Computed values

DFT-LDA gives C4Br4S3 [#2] (remark: doubtful: it includes the strain energy of another functional's geometry) a formation energy of 0.08 eV/atom.

GGA-PBEsol gives Sc3Hf3MnTeSe [P-6] (no spin) a volume of 19.6 A^3/atom.

PET-OMat-S (machine-learned potential) predicts that NiCuAl2 [#44] has a volume of 13.0 A^3/atom.

SevenNet-l3i5 (machine-learned potential) gives Pb3Cd2S5 [C2/m] a volume of 24.6 A^3/atom.

GGA-PBEsol gives MnFe5Co6 [#65] (remark: doubtful) an a of 3.486 Å, a lattice parameter b of 10.53 Å, a unit-cell parameter c of 6.887 Å, a mass per unit volume of 9.037 g/cm3 and a ⟨d_NN⟩ of 2.435 Å.

GGA-PBEsol predicts that scrutinyite (PbO2) (-2.4% uniaxial strain along [100], other dimensions held) has a strain-induced change in total energy of 5.318 meV/atom and a uniaxial stress (+ tensile, − compressive) of -4.747 GPa.

r²SCAN predicts that Li2SnGeO4 [#8] has a volume of 12.1 A^3/atom.

r²SCAN gives Y2Ni2CGe2 [#12] a theoretical band-gap energy of 0.00 eV.